First-principles data

At the HSE06 level, tantalum at an interstitial site (Ta_i) in diamond cubic silicon [Fd-3m, #227] (charge 0, spin 1/2, about C3v symmetry, nucleus: Si with 4 Si at 2.36 Å, 5.93 Å from the atom with the most spin, mean of 3 alike) (remark: sensitive to the k-mesh; the isotropic part lacks core polarization) shows a smallest-magnitude principal value of the ²⁹Si hyperfine tensor of -11.0 MHz, an intermediate-magnitude principal value of the ²⁹Si hyperfine tensor of -11.1 MHz and a ²⁹Si A-tensor eigenvalue of greatest magnitude of -13.0 MHz.
According to HSE06, iron at an interstitial site (Fe_i) in beta-silicon nitride (charge +2, spin 2, about Ci symmetry, nucleus: Si with 4 N at 1.72 to 1.78 Å, 3.47 Å from the atom with the most spin, mean of 2 alike, the highest in isotropic coupling's size of 3 such) (remark: the isotropic part lacks core polarization) has a smallest-magnitude principal value of the ²⁹Si hyperfine tensor of -0.28 MHz, an intermediate-magnitude principal value of the ²⁹Si hyperfine tensor of 0.64 MHz and a ²⁹Si A-tensor eigenvalue of greatest magnitude of 0.77 MHz.
At the HSE06 level, a nickel dopant on a silicon site (NiSi) in 4H-silicon carbide (4H polytype, charge -1, spin 3/2, on the hexagonal site of Si, about C3v symmetry, nucleus: Si with 4 C at 1.88 to 1.89 Å, 6.17 Å from the atom with the most spin, mean of 3 alike) (remark: the isotropic part lacks core polarization) shows a smallest-magnitude principal value of the ²⁹Si hyperfine tensor of -1.22 MHz, an intermediate-magnitude principal value of the ²⁹Si hyperfine tensor of -1.24 MHz and a ²⁹Si A-tensor eigenvalue of greatest magnitude of -1.61 MHz.